Simulation summary

gaseous WOCl4(OH2)⁻ (doublet, anion of: aquatetrachlorooxotungsten) was studied in ωB97X-D3(BJ), where its shortest distance from the central tungsten atom to a ligand oxygen atom equals 1.672 Å, its maximum W–O distance (central atom to ligand) equals 2.484 Å, its shortest distance from the central tungsten atom to a ligand chlorine atom equals 2.357 Å, its maximum W–Cl distance (central atom to ligand) equals 2.405 Å, its Cl-W-Cl bond angle (min.) equals 87 ° and its largest chlorine–tungsten–chlorine bond angle equals 158 °.

gaseous WO(OH)2⁺ (doublet, cation of: dihydroxooxotungsten) was studied in ωB97X-D3(BJ), where its shortest distance from the central tungsten atom to a ligand oxygen atom equals 1.661 Å, its maximum W–O distance (central atom to ligand) equals 1.812 Å, its O-W-O bond angle (min.) equals 115 ° and its largest oxygen–tungsten–oxygen bond angle equals 123 °.

gaseous WO2(OtBu)2 was studied in PBE0-D3(BJ), where its minimum W-O distance from the central atom to a ligand equals 1.707 Å, its longest center-to-ligand W-O distance equals 1.856 Å, its intrinsic atomic orbital charge on the central W equals 1.92 e and its q_Bader(W), central atom equals 2.94 e.

Within PBE0-D3(BJ), gaseous WO2(OiPr)2 is found to have a minimum W-O distance from the central atom to a ligand of 1.706 Å, a longest center-to-ligand W-O distance of 1.854 Å, an intrinsic atomic orbital charge on the central W of 1.92 e and a q_Bader(W), central atom of 2.94 e.

gaseous WOF4(OMe2)⁻ (doublet, anion of: (dimethyl ether)tetrafluorooxotungsten) was studied in ωB97X-D3(BJ), where its shortest distance from the central tungsten atom to a ligand oxygen atom equals 1.692 Å, its maximum W–O distance (central atom to ligand) equals 2.500 Å, its W–F distance (center to ligand) equals 1.952 Å, its F-W-F bond angle (min.) equals 86 °, its largest fluorine–tungsten–fluorine bond angle equals 152 ° and its smallest F–W–O valence angle equals 75 °.